First-principles data

A Cr dopant on a Fe site (next to 2 Co, 4 Fe, 2 Ni and 4 Pt) in orthorhombic Fe6Co3Pt4Ni3 in No. 65 (1 of 12 replaced) was studied in DFT-r2SCAN, where its density of states within about 0.4 eV of the Fermi level equals 0.617 states/eV per atom, its spin polarisation near the Fermi level equals -41.73 %, its net spin moment of the cell equals 55.42 μB and its largest spin moment on one atom equals 3.226 μB. Within DFT (LDA), tetragonal Rb2TeCl2Br4 in No. 87 is found to have an electron effective mass of 0.44 electron masses. The (110) face of tetragonal Ni4ZnAl3 in No. 123 (t_film = 8.1 Å) was studied in DFT-r2SCAN, where its work function equals 4.87 eV. A neutral Sn vacancy in tetragonal La5CoSn in No. 123 (supercell size: 28 atoms) was studied in DFT-HSE06, where its density of states within about 0.4 eV of the Fermi level equals 0.913 states/eV per atom. orthorhombic Cs2ZnSi in No. 63 was studied in DFT-HSE06, where its theoretical widest gap near the Fermi level equals 1.040 eV and its theoretical gap between filled and empty levels equals 1.040 eV. An Au dopant on a Pt site in Cu3Au-type PtNi3 (1 of 8 replaced) was studied in DFT-PBEsol, where its substitution energy equals 0.55 eV. Within HISS, tetragonal Ti2Pt2Cu2InAl in No. 115 is found to have a density of states within about 0.4 eV of the Fermi level of 0.254 states/eV per atom. Ag on a lattice site in hcp Mg (1 of 36 replaced) was studied in DFT (LDA) (remark: doubtful: it includes the strain energy of another functional's geometry), where its substitution energy equals -0.26 eV. Within DFT-HSE06, Pb substituting for Si in K2NiF4-type Ca2SiO4 in I4/mmm (1 in 5) is found to have a substitution energy of 8.66 eV. Within CHGNet 0.3.0 (machine-learned potential), the (110) face of tetragonal Hf5Fe4Zn in No. 123 (t_film = 4.4 Å) is found to have a surface energy of 1.16 J/m². Within r2SCAN-L, monoclinic Ag3SF2 in No. 12 is found to have a density of states within about 0.4 eV of the Fermi level of 0.268 states/eV per atom. Within DFT-r2SCAN, a neutral Fe vacancy (site 1 of 4) in orthorhombic Fe5Ni3B4 in No. 38 (36 atoms per supercell, pure elements as reference) is found to have a formation energy of 1.40 eV. Within DFT-r2SCAN, an Au dopant on a Fe site (next to 3 Co, 7 Fe and 4 Ge) in rhombohedral Fe4CoGe2 in No. 166 (1 of 16 replaced) is found to have a density of states within about 0.4 eV of the Fermi level of 0.548 states/eV per atom, a spin polarisation near the Fermi level of -34.58 %, a net spin moment of the cell of 42.11 μB and a largest spin moment on one atom of 2.837 μB. Within DFT-PBEsol, a Na dopant on a Ca site in cubic Ca2PtAu in No. 225 (1 of 16 replaced) is found to have a density of states within about 0.4 eV of the Fermi level of 0.417 states/eV per atom. Within DFT-r2SCAN, a neutral Zn vacancy (site 2 of 2) in tetragonal AgCuZn2 in No. 119 (supercell size: 36 atoms) is found to have a mean outward shift of the defect site's first shell of neighbours of -0.057 Å and a largest shift of a host atom of 0.318 Å. The (100) face of orthorhombic TaPt5 in No. 65 (t_film = 9.8 Å) was studied in MACE-MPA-0 (machine-learned potential), where its surface energy equals 2.20 J/m².